First-principles data

[r2SCAN meta-GGA] non-crystalline In-Zn oxide of metal composition In:Zn = 1:1, In atom (bonded to 6 O; 3.62 Å from the defect) at an O vacancy (charge +2; the missing O was bonded to 2 In and 2 Zn; nearest metals Zn at 2.1 Å, In at 2.3 Å, Zn at 2.5 Å, In at 3.0 Å and In at 3.6 Å) (remark: such values missed their lab check, which had only other elements; a learned potential made the glass; includes a lasting rearrangement of the glass): quadrupole coupling C_Q of ¹¹⁵In = 219 MHz, field-gradient asymmetry η = 0.69
[rev-vdW-DF2//r2SCAN+rVV10] rearranged form of bare C54-TiSi2(001), after adsorbing 30.6 F per nm², reaction 1/2 F2(g) → F(surface), 1.57 nm² cell (remark: not checked against measurements; a rebuilt layer, which a real surface needn't reach): mean reaction energy (from zero up to this coverage) = -3.99 eV, mean reaction energy (from 23.0 per nm² up to this coverage) = -3.84 eV
[DFT-LDA] ZrO2:Sn (Pca2₁, Sn on 6.25% of cation sites), (001) layer strained biaxially by +2%, random alloy modelled by a single Zr30Sn2O64 SQS, no domain walls, long axis as 1 and polarization direction as 3, fluorite taken as the nonpolar reference (remark: not checked against measurements): elastic constant C44 = 81 GPa, elastic constant C55 = 70 GPa, elastic constant C66 = 104 GPa
[r2SCAN-D4/SMD//B3LYP-D4] the aqueous cleavage of the Ga-As bond of Ga(OH)2(H2O)-AsH2 (a cluster model of GaAs) by acetic acid, 3 further explicit waters, etchant at 1 mol/L, a path on which the metal first binds the new group (remark: this method missed its lab check; the change with temperature is unreliable; the metal has fewer neighbors than in many solids, so may react far more easily than its film; the metal may hold too few waters; ωB97M-V's barriers on metals are below measured ones): log10 of the Eyring rate per bond in s⁻¹ (80 °C, 1 mol/L of etchant) = 3.2
[RPBE] Sb substituting for Si at the coincidence interface of Si-terminated CoSi2(111) with bcc Ta(110), one solute atom per 1.22 nm², matched at 5:8 surface cells, rotated by 24.7°, Ta strained by 0.5% and -1.5% (remark: the same calculation in r2SCAN missed its lab check; an idealized interface, with no sites tried inside the Ta; the conductor would break within itself first): Rice-Wang change in the work of separation per solute atom (negative if embrittling) (solute on the Ta fracture surface) = -2.24 eV
[r2SCAN + T-matrix and Boltzmann transport] wurtzite InN, substitutional tungsten on the indium site, [defect] = 1×10²⁰ cm⁻³, q = +3, ignoring scattering from mobile carriers (remark: this method missed its lab check on dopants that give free carriers): mean phonon-defect scattering rate from the mass change alone (0.5 THz) = 0.0076 ns⁻¹, mean phonon-defect scattering rate from the mass change alone (1 THz) = 0.14 ns⁻¹, mean phonon-defect scattering rate from the mass change alone (1.5 THz) = 0.95 ns⁻¹, mean phonon-defect scattering rate from the mass change alone (2 THz) = 5.4 ns⁻¹, mean phonon-defect scattering rate from the mass change alone (3 THz) = 19 ns⁻¹, mean phonon-defect scattering rate from the mass change alone (4 THz) = 14 ns⁻¹
[r2SCAN+rVV10] β-Si3N4(0001) functionalized with OH at 6.0/nm² and NH at 6.0/nm², band of the antisymmetric Si-O stretch of O bonded to two Si (one mode per cell) at the reacting site after the step O-H* + SiMe3(NMe2) → O-SiMe3* + HNMe2, in-plane cell area of 1.5 nm² (remark: the product may have lower forms): mean length of the stretching bonds = 1.638 Å, Cartesian force constant between the bond's two atoms (along the bond) = 23.3 eV/Å²
[r2SCAN meta-GGA] amorphous In-Zn oxide (In:Zn = 1:5), Zn atom (bonded to 4 O; 3.65 Å from the defect) at an O vacancy (charge 0; the missing O was bonded to 1 In and 3 Zn; nearest metals Zn at 1.5 Å, Zn at 2.0 Å, Zn at 2.4 Å, In at 2.5 Å and Zn at 3.1 Å) (remark: such values missed their lab check; a learned potential made the glass): quadrupole coupling C_Q of ⁶⁷Zn = -8.5 MHz, field-gradient asymmetry η = 0.75
[LAK on r2SCAN geometries] non-crystalline In-Ga oxide of metal composition In:Ga = 1:1, O atom (bonded to 2 In and 2 Ga; 2.79 Å from the defect) at interstitial H (charge +1; as a hydroxyl; nearest metals Ga at 2.4 Å, Ga at 2.7 Å, In at 2.8 Å, In at 2.8 Å and In at 2.8 Å) (remark: such values missed their lab check; a learned potential made the glass): quadrupole coupling C_Q of ¹⁷O = -3.10 MHz
[harmonic transition-state theory on rev-vdW-DF2] reaction Ru(cymene)(tmm)* → Ru(CH2C(CH)CH2)(cymene)* + H* on Ru(0001) precovered with 10.1 H per nm², 1.59 nm² cell, cymene: p-cymene, tmm: trimethylenemethane (remark: this method missed its lab check on clean surfaces' barriers; the search may have missed a lower arrangement of the layer; may be too fast, as any rise to the separated fragments isn't counted): log10 of the forward rate constant in s⁻¹ (200 °C) = 11.0, log10 of the forward rate constant in s⁻¹ (300 °C) = 11.4, log10 of the forward rate constant in s⁻¹ (400 °C) = 11.7
[r2SCAN+rVV10] bare, unpassivated (110) GaAs, surface Ga atom (bonded to 3 As, and to Cl of the adsorbate; 0.3 Å below the adsorbate-free surface's top heavy atom) beside reacted Si2Cl6 (split into Cl5Si2 (on As) and Cl (on Ga)), surface coverage 0.74 nm⁻² (remark: other products may be lower): shortest bond length Ga-As = 2.43 Å, longest bond length Ga-As = 2.55 Å, bond length Ga-Cl (to the adsorbate) = 2.20 Å
[r2SCAN+rVV10] F adsorbed on clean Ir(100), coverage 13.6 nm⁻², removal of one surface atom as IrF4(g), surface area of 1.18 nm² per cell (remark: not checked against measurements; an upper bound): removal energy (at the easiest site found, with any ligands taken from the surface) = 3.51 eV
[r2SCAN+rVV10] orthorhombic antipolar ZrO2 (space group No. 61, Pbca) containing lanthanum on 6.25% of its cation sites and charge-balancing oxygen vacancies on 1.56% of its O sites, lattice-matched to the polar phase's (111) plane under +3% biaxial strain, own minimum-energy orientation, cation disorder from a single Zr30La2O63 SQS: effective coordination number of La = 7.3, mean bond length of La = 2.452 Å, effective coordination number of Zr = 6.5, mean bond length of Zr = 2.158 Å, effective coordination number of O = 3.3, mean bond length of O = 2.165 Å
[RPBE//rev-vdW-DF2] elementary step SiCl4* → SiCl3* + Cl* on the Ir-precovered (19.1 per nm²) Si-terminated IrSi(011) surface, axes b < a < c, in-plane cell area 1.57 nm²: energy of the transition state relative to the gas-phase reactant = 0.83 eV
[r2SCAN meta-GGA] Mo-for-Ni substitution at the coincidence-site-lattice interface of NiAl(110) with O-terminated α-quartz SiO2(0001), 1.74 nm² of interface per solute atom, surface cell ratio 15:8, relative rotation 30°, residual SiO2 strain 2.9% / 0.8% (remark: not checked against measurements; an idealized interface, with no sites tried inside the SiO2; the partner has distorted): segregation energy from a substitutional site in bulk NiAl (negative if bound) (most stable site) = -1.10 eV
[transition-state theory on rev-vdW-DF2//r2SCAN+rVV10] bare alpha-MoO3(010), ligand transfer O* + POCl3 → O-POCl2* + Cl*, which hands Cl to a top Mo atom (originally bonded to 6 O), surface area of 1.29 nm² per cell (remark: not checked against measurements; the slab may be too thin): log10 of the rate of crossing the barrier in s⁻¹ (from the gas at 1 Torr, per free site, 150 °C) = -20.5, log10 of the rate of crossing the barrier in s⁻¹ (from the gas at 1 Torr, per free site, 250 °C) = -16.6, log10 of the rate of crossing the barrier in s⁻¹ (from the gas at 1 Torr, per free site, 350 °C) = -13.8, log10 of the rate constant of crossing the barrier in s⁻¹ (from the adsorbed state, 150 °C) = -12.6, log10 of the rate constant of crossing the barrier in s⁻¹ (from the adsorbed state, 250 °C) = -7.9, log10 of the rate constant of crossing the barrier in s⁻¹ (from the adsorbed state, 350 °C) = -4.8
[rev-vdW-DF2 on r2SCAN+rVV10 geometries] one Ga adatom on free-standing monolayer 1T-PtSe2 with one Pt vacancy (remark: the same calculation in r2SCAN+rVV10 missed its lab check): energy relative to the free atom (at the transition state for passing through) = -1.89 eV, energy relative to an adatom on the pristine sheet (at the transition state for passing through) = -0.17 eV
[r2SCAN meta-GGA] amorphous Ni60Nb40 with one Ni atom replaced by In, site-averaged (remark: a learned potential made the glass): Bader charge of In = -0.15 e, Bader volume of In = 17.5 Å³, magnetic moment of In = 0 μB, distance from In to its nearest atom = 2.50 Å
[BEEF-vdW on rescaled rev-vdW-DF2 geometries] layer of atomic hydrogen on the (100) surface of rhodium, 10.4 hydrogen atoms per square nanometer (remark: the same calculation in rev-vdW-DF2 missed its lab check on pure metals): mean adsorption energy per H atom (H taken from gaseous ½ H2, negative if exothermic) = -0.28 eV
[BEEF-vdW on rev-vdW-DF2 geometries] bare Re(0001) surface, ordered monolayer of the thiol C18H38S (R-SH → RS* + ½ H2, R = octadecyl), 3.81 molecules/nm², 1 per cell (remark: not checked against measurements): reaction energy per molecule (from the uncoated surface and the gas, negative if favourable) = -2.97 eV, work function of the uncoated surface = 5.23 eV
[LAK on r2SCAN geometries] non-crystalline In-Zn oxide of metal composition In:Zn = 1:2, Zn atom (neighbours O at 1.83, 1.92 and 1.93 Å; nearest metal Zn at 2.78 Å; 2.28 Å from the defect) at an O vacancy (charge +2; the missing O was bonded to 1 In and 3 Zn; nearest metals Zn at 2.3 Å, In at 2.4 Å, Zn at 2.8 Å, Zn at 2.9 Å and Zn at 3.0 Å) (remark: such values missed their lab check; a learned potential made the glass): quadrupole coupling C_Q of ⁶⁷Zn = 56.0 MHz, field-gradient asymmetry η = 0.40
[LAK on r2SCAN geometries] amorphous In-Ga-Zn oxide (In:Ga:Zn = 4:1:1), Ga atom (bonded to 4 O; 2.94 Å from the defect) at interstitial H (charge -1; as H on metal; nearest metals Zn at 1.6 Å, In at 2.4 Å, Ga at 2.9 Å, In at 3.0 Å and In at 3.0 Å) (remark: such values missed their lab check; a learned potential made the glass; usually not the lowest form at this charge): quadrupole coupling C_Q of ⁷¹Ga = 32.4 MHz
[ωB97M-V//ωB97X-D3(BJ)] gas-phase dissociation CrO2(OEt)2⁻ → CrO(OEt)2 + O⁻ (remark: not checked against measurements; the double hybrid and the other functionals disagree): dissociation energy at 0 K = 5.40 eV
[HSE06 hybrid DFT] wurtzite GaN, interstitial fluorine paired with a gallium vacancy, N↑ − N↓ equivalent to 2 μB at q = 0 and 1 μB at q = -1 (remark: the same atoms are lower as another defect; the spin is unsure; such energies were too low in their lab check): vertical emission energy if radiative (electron capture at charge 0) = 1.05 eV, vertical photoionization energy (electron release from charge -1) = 2.16 eV, vertical emission energy if radiative (hole capture at charge -1) = 1.06 eV, vertical photoionization energy (hole release from charge 0) = 2.16 eV
[rev-vdW-DF2] Ru(Me-amd)2(CO)2 adsorbed on Al/Ru-terminated RuAl(110), Me-amd: N,N'-dimethylacetamidinate (remark: this method missed its lab check; some starts fell apart, so it may be short-lived): adsorption energy (negative if bound) = -4.29 eV, formation energy (against Ru(s), CH4(g), NH3(g), H2O(g) and H2(g)) = 8.85 eV
[ωB97M-V//r2SCAN+rVV10] hydroxylated α-Al2O3(0001), with 15.3 bridging OH per nm², reaction O-H* + O-GaMe2* → (O)2GaMe* + CH4 (later ligand exchange; following O-H* + GaMe3 → O-GaMe2* + CH4; the grafted Ga is bonded to one O and one OH of the surface), 1.37 nm² cell (remark: not checked against measurements): reaction energy (to the separated products, at the best site found) = -0.81 eV
[DFT (PBEsol)] Cu diffusion along the Σ11 (332)[1-10] symmetric tilt grain boundary in fcc Al (remark: the same calculation in r2SCAN missed its lab check): activation energy including any defect formation (along [1-10]) = 0.58 eV, activation energy including any defect formation (along [11-3]) = 1.39 eV
[r2SCAN meta-GGA] polar orthorhombic (Pca21) HfO2 with N on 3.12% of the anion sites and F on 3.12% of the anion sites, stress-free, Hf32O60N2F2 cell, lowest unconstrained path found for polarization reversal in 32 formula units (remark: not checked against measurements): switching barrier = 66.2 meV per formula unit
[HSE06 hybrid DFT] monoclinic HfO2 (space group P21/c), Si on Hf's site next to W on Hf's site, charge +1, spin 1/2, about C1 symmetry, nucleus: O with 1 W at 2.00 Å and 2 Hf at 2.07 to 2.15 Å, 2.0 Å from the atom with the most spin: isotropic ¹⁷O hyperfine coupling a = 1.46 MHz, axial ¹⁷O hyperfine coupling b (A∥ = a + 2b) = -5.62 MHz, quadrupole coupling eQVzz/h of ¹⁷O = -3.12 MHz, field-gradient asymmetry η = 0.53, net spin on the atom (in its Voronoi cell) = 0.041 electrons, net p spin on the atom (in its PAW sphere) = 0.012 electrons
[PBE0-D3(BJ)/SMD//B3LYP-D4] F⁻-mediated splitting of Ti(OH)3-OTi(OH)3 (TiO2 model cluster) at its Ti–O bond under aqueous conditions, pathway with the entering group first bound to the metal, at 1 M etchant with 4 more explicit waters (remark: this method missed its lab check; the metal has fewer neighbors than in many solids, so may react far more easily than its film; the metal may hold too few waters; ωB97M-V's barriers on metals are below measured ones; forms with a further bridge, which can be much lower, were left out): Gibbs energy barrier at 25 °C (largest rise from the reactants or any minimum reached first) = 42.2 kJ/mol, log10 of the Eyring rate per bond in s⁻¹ (25 °C, 1 mol/L of etchant) = 5.4
[r2SCAN meta-GGA] amorphous In-Ga-Zn oxide (In:Ga:Zn = 1:3:2), Zn atom (bonded to 4 O and 1 H; to 4 O without the defect; 1.78 Å from the defect) at interstitial H (charge -1; as H on metal; nearest metals Ga at 1.6 Å, Zn at 1.8 Å, Ga at 3.1 Å, In at 3.2 Å and Ga at 3.3 Å) (remark: such values missed their lab check; a learned potential made the glass; usually not the lowest form at this charge): quadrupole coupling C_Q of ⁶⁷Zn = 14.5 MHz, field-gradient asymmetry η = 0.71
[r2SCAN+rVV10] EtSH adsorbed on α-cristobalite SiO2(101) with 4.9 NH2 per nm², molecular adsorption, coverage 0.61 nm⁻² (remark: the surface is metastable, as it has a lower form): deformation energy of the surface = 0.04 eV, deformation energy of the adsorbate = 0.00 eV, interaction energy of the deformed adsorbate and surface = -0.59 eV, nonlocal dispersion term of the adsorption energy = -0.24 eV